First-principles data

According to HSE06@PBE, an atomically thin sheet of tin(IV) oxide (SnO<sub>2</sub>) in P6<sub>3</sub>mc (thickness of 5 layers) has a calculated smallest direct gap of 3.560 eV. As measured, SnO2 (P42/mnm) has a band gap of 3.5 eV (n-type electrode). At the HSEsol level, the (11-20) surface of InGaSb2 in P3m1 (4.5 Å film) shows an ionization energy of 5.5 eV. According to DFT-PBEsol, the (11-20) surface of B8 aluminium arsenide (7.5 Å thick) has a calculated band gap of 0.0 eV. Measurements on bulk AlAs (F-43m) find a band gap of 2.16 eV (298 K). At the PBE+D3(BJ) level, a sheet of Sb2S3 in R-3m (1 layer) shows a mean electron mass of 0.16 m_e. At the PBE+D3(BJ) level, an atomically thin sheet of VOClBr in Imm2 (1 layer thick) shows an energy of formation of -1.5 eV/atom. At the DFT (r2SCAN) level, the (001) surface of chromium monosilicide (CrSi) in P2<sub>1</sub>3 (11.4 Å thick) (remark: doubtful: it includes the strain energy of another functional's geometry) shows a surface energy of 2.3 J/m2. At the r2SCAN+rVV10 level, a sheet of CrBr3 in R-3 (1 layer) shows an electron affinity of 4.8 eV. At the DFT-PBEsol level, N substituting for O (site 1 of 2) in Mg3TeO6 in R-3 (1 in 24) shows a substitution energy of 5.3 eV. According to SevenNet-l3i5 (machine-learned potential), Pt<sub>3</sub>PdGe<sub>4</sub> in Pm has a transverse speed of sound in a polycrystal of 1.443 km/s and an elastic Debye temperature of 189.7 K. According to DFT-PBEsol, a substitutional Mo impurity at the W site in WNbCN in Pmma (Mo doping level: 12.5%) has a density of states within about 0.4 eV of the Fermi level of 0.262 states/eV per atom. At the optB88-vdW level, NiAl3 in Pnma shows a density of states within about 0.4 eV of the Fermi level of 0.273 states/eV per atom. At the WC level, the (100) surface of Li2BaGa2 in I4/mmm (9.9 Å film) (remark: doubtful: it includes the strain energy of another functional's geometry) shows a surface energy of 0.7 J/m2. According to DFT-PBE, Ru substituting for Mo in Mo in Im-3m (1 in 32) has a substitution energy of 0.6 eV. According to WC, a neutral Ga-on-Te antisite defect in a sheet of gallium monotelluride (GaTe) (calculated in a cell of 36 atoms) (remark: doubtful) has a work function of 4.6 eV. According to DFT-PBEsol, Co<sub>6</sub>TiSi<sub>3</sub>Ge<sub>3</sub> in P3m1 has a volume of 12 Å³/atom. At the PBE+D3 level, the (001) surface of BiAsO4 in I41/a (5.8 Å film) (remark: doubtful: it includes the strain energy of another functional's geometry) shows a surface energy of 0.8 J/m2.